Simulation summary

- gaseous CH2=NH, name: methanimine: r²SCAN-D4//ωB97X-D3(BJ) (remark: this method's mean absolute error is over its lab check's limit) IE_v 10.45 eV
- gaseous Zr(OtBu)2, name: bis(tert-butoxo)zirconium: r²SCAN-D4//ωB97X-D3(BJ) (remark: not checked against measurements) IE_v 5.56 eV, adiabatic ionization potential 5.37 eV, vertical EA 0.28 eV, EA (adiabatic) 0.54 eV, VDE (anion) 0.57 eV
- gaseous AlF3(C2H4), name: (ethylene)trifluoroaluminium: B2GP-PLYP-D3(BJ)//ωB97X-D3(BJ) (remark: not checked against measurements) IE_v 12.51 eV, IE_ad (cation made up of loosely associated fragments) 10.54 eV, adiabatic electron affinity (AEA) for forming the rearranged anion 1.36 eV, vertical electron detachment energy of the rearranged anion 2.73 eV
- gaseous Rh(CO)(NH3), name: ammine(carbonyl)rhodium: r²SCAN-D4//ωB97X-D3(BJ) (remark: not checked against measurements) IE_v 6.99 eV, vertical EA 0.79 eV, EA (adiabatic) 0.97 eV, VDE (anion) 1.03 eV
- gaseous Rh(MeCp)(CO), name: carbonyl(methylcyclopentadienyl)rhodium: ωB97M-V//ωB97X-D3(BJ) (remark: not checked against measurements; a ground state's spin is unsure) IE_v 6.83 eV, adiabatic ionization potential 6.59 eV, vertical EA 0.99 eV, EA (adiabatic) 1.36 eV
- gaseous LiH, name: lithium hydride: PBE0-D3(BJ)//ωB97X-D3(BJ) (remark: not checked against measurements) IE_v 8.00 eV, IE_ad (cation made up of loosely associated fragments) 7.62 eV, vertical EA 0.41 eV
- gaseous RhMeF, name: fluoro(methyl)rhodium: ωB97M-V//ωB97X-D3(BJ) (remark: not checked against measurements) IE_v 9.07 eV, adiabatic ionization potential 8.95 eV, vertical EA 1.30 eV, EA (adiabatic) 2.02 eV, VDE (anion) 2.39 eV
- gaseous IF5, name: iodine pentafluoride: PBE0-D3(BJ)//ωB97X-D3(BJ) (remark: not checked against measurements) IE_v 12.94 eV, adiabatic ionization potential 12.50 eV, vertical EA 0.61 eV, EA (adiabatic) 2.61 eV, VDE (anion) 4.42 eV
- gaseous GaH2(OMe), name: dihydrido(methoxo)gallium: r²SCAN-D4//ωB97X-D3(BJ) (remark: not checked against measurements) IE_v 10.01 eV, adiabatic ionization potential 9.20 eV, EA (adiabatic) 0.38 eV, VDE (anion) 1.20 eV
- gaseous CoCl(CO)3, name: tricarbonylchlorocobalt: PBE0-D3(BJ)//ωB97X-D3(BJ) (remark: not checked against measurements; a ground state's spin is unsure) IE_v 8.90 eV, adiabatic ionization potential 8.46 eV, EA (adiabatic) 1.93 eV
- gaseous Ga(OiPr), name: isopropoxogallium: ωB97M-V//ωB97X-D3(BJ) (remark: not checked against measurements) IE_v 9.10 eV, adiabatic ionization potential 8.85 eV
- gaseous ZnCl(OiPr), name: chloro(isopropoxo)zinc: CCSD(T)//ωB97X-D3(BJ) (remark: not checked against measurements) IE_v 9.94 eV, EA (adiabatic) 0.73 eV, VDE (anion) 2.17 eV
- gaseous Zr(OMe)2, name: dimethoxozirconium: ωB97M-V//ωB97X-D3(BJ) (remark: not checked against measurements; a ground state's spin is unsure; spin-contaminated) IE_v 5.98 eV, adiabatic ionization potential 5.78 eV, vertical EA 0.31 eV, EA (adiabatic) 0.63 eV
- gaseous SnH2, name: tin dihydride: r²SCAN-D4//ωB97X-D3(BJ) (remark: not checked against measurements) IE_v 8.88 eV, IE_ad (cation made up of loosely associated fragments) 7.81 eV, vertical EA 1.30 eV, EA (adiabatic) 1.35 eV, VDE (anion) 1.33 eV
- gaseous InCl(OtBu), name: (tert-butoxo)chloroindium: r²SCAN-D4//ωB97X-D3(BJ) (remark: not checked against measurements) IE_v 8.20 eV, vertical EA 2.15 eV, EA (adiabatic) 2.82 eV, VDE (anion) 3.27 eV
- gaseous MoO2Cl(OMe), name: chloro(methoxo)dioxomolybdenum: ωB97M-V//ωB97X-D3(BJ) (remark: not checked against measurements) IE_v 11.46 eV, adiabatic ionization potential 10.75 eV, vertical EA 1.11 eV, EA (adiabatic) 2.07 eV, VDE (anion) 2.85 eV
- gaseous GaCl(NH2)2, name: diamidochlorogallium: ωB97M-V//ωB97X-D3(BJ) IE_v 9.71 eV
- gaseous WMe5, name: pentamethyltungsten: ωB97M-V//ωB97X-D3(BJ) (remark: not checked against measurements) IE_v 6.74 eV, adiabatic ionization potential 6.59 eV, EA (adiabatic) 1.02 eV, VDE (anion) 1.68 eV
- gaseous VO(OiPr), name: isopropoxooxovanadium: PBE0-D3(BJ)//ωB97X-D3(BJ) (remark: not checked against measurements) IE_v 8.24 eV, adiabatic ionization potential 7.52 eV, vertical EA 1.23 eV, EA (adiabatic) 1.38 eV, VDE (anion) 1.49 eV
- gaseous SiMe2(OSiMe3)2, name: octamethyltrisiloxane: B2GP-PLYP-D3(BJ)//ωB97X-D3(BJ) IE_v 9.73 eV, adiabatic ionization potential 8.89 eV
- gaseous MoEtCl3, name: trichloro(ethyl)molybdenum: PBE0-D3(BJ)//ωB97X-D3(BJ) (remark: not checked against measurements) IE_v 8.43 eV, adiabatic ionization potential with rearrangement of the cation 8.10 eV, vertical EA 1.50 eV, EA (adiabatic) 2.21 eV, VDE (anion) 2.90 eV
- gaseous Sn(NH2), name: amidotin: CCSD(T)//ωB97X-D3(BJ) (remark: not checked against measurements) IE_v 6.63 eV, adiabatic ionization potential 6.61 eV, vertical EA 0.40 eV, EA (adiabatic) 0.60 eV, VDE (anion) 0.79 eV
- gaseous ClF5, name: chlorine pentafluoride: ωB97M-V//ωB97X-D3(BJ) (remark: not checked against measurements) IE_v 13.31 eV, adiabatic ionization potential 12.61 eV, vertical EA 1.20 eV, EA (adiabatic) 4.01 eV
- gaseous RuO(OH), name: hydroxooxoruthenium: B2GP-PLYP-D3(BJ)//ωB97X-D3(BJ) (remark: not checked against measurements; a ground state's spin is unsure) IE_v 8.16 eV, adiabatic ionization potential 8.20 eV, vertical EA 1.47 eV, EA (adiabatic) 1.63 eV, VDE (anion) 1.64 eV
- gaseous MoMeF3, name: trifluoro(methyl)molybdenum: CCSD(T)//ωB97X-D3(BJ) (remark: not checked against measurements) IE_v 9.16 eV, adiabatic ionization potential 8.81 eV, vertical EA 0.25 eV, EA (adiabatic) 1.38 eV, VDE (anion) 2.39 eV
- gaseous RhCp(py), name: (cyclopentadienyl)(pyridine)rhodium: B2GP-PLYP-D3(BJ)//ωB97X-D3(BJ) (remark: not checked against measurements) IE_v 7.25 eV, adiabatic ionization potential with rearrangement of the cation 6.58 eV, adiabatic electron affinity (AEA) for forming the rearranged anion 0.28 eV
- gaseous SnHF, name: fluorohydridotin: ωB97M-V//ωB97X-D3(BJ) (remark: not checked against measurements) IE_v 9.54 eV, adiabatic ionization potential 9.37 eV, vertical EA 1.03 eV, EA (adiabatic) 1.13 eV, VDE (anion) 1.17 eV
- gaseous BrF5, name: bromine pentafluoride: ωB97M-V//ωB97X-D3(BJ) (remark: not checked against measurements) IE_v 13.48 eV, adiabatic ionization potential 12.94 eV, vertical EA 1.40 eV, EA (adiabatic) 3.72 eV
- gaseous Hf(NEtMe)2, name: bis(ethylmethylamido)hafnium: ωB97M-V//ωB97X-D3(BJ) (remark: not checked against measurements) IE_v 6.10 eV, adiabatic ionization potential with rearrangement of the cation 5.32 eV
- gaseous AlBr3(SMe2), name: tribromo(dimethyl sulfide)aluminium: PBE0-D3(BJ)//ωB97X-D3(BJ) (remark: not checked against measurements) IE_v 9.53 eV, adiabatic ionization potential 9.20 eV, adiabatic electron affinity EA_ad (anion fragments into a weakly bound complex) 1.14 eV, negative-ion vertical detachment energy (ion made up of loosely held fragments) 4.73 eV
- gaseous CoCp(CO)(PH3), name: carbonyl(cyclopentadienyl)(phosphine)cobalt: B2GP-PLYP-D3(BJ)//ωB97X-D3(BJ) (remark: not checked against measurements; the double hybrid and the other functionals disagree; an electronic state is unsure) IE_v 7.64 eV
- gaseous MoO(NH2), name: amidooxomolybdenum: CCSD(T)//ωB97X-D3(BJ) (remark: not checked against measurements) IE_v 7.72 eV, adiabatic ionization potential 7.66 eV, vertical EA 0.85 eV, EA (adiabatic) 0.95 eV, VDE (anion) 0.91 eV